DFT results

- WO3 in Pm-3m, +1% biaxial strain in the (001) plane, other dimensions held: GW (G₀W₀@PBE) theoretical band gap 0.97 eV; vs lab value: unstrained WO3 (phase not stated): band gap 2.8 eV (indirect, approximate)
- tetragonal PbTiO3 in P4mm, No. 99, under uniaxial strain of +1.6% in the [110] direction: GGA-PBE (remark: doubtful: it relaxed to a cell whose proportions differ from the given one's by over 8%) lowest optical phonon at the zone centre (negative if imaginary) 96.17 cm⁻¹
- TaRuIrCo in Pmmm, No. 47, under uniaxial strain of +1.6% in the [100] direction: r²SCAN longest distance from Ru to its first shell of neighbours 2.709 Å, mean transverse strain -0.595 %
- ordered SbOBr0.5I0.5 in P4mm, No. 99: PBE+D3(BJ) (remark: doubtful) hole mass (harmonic mean over directions) 0.575 m_e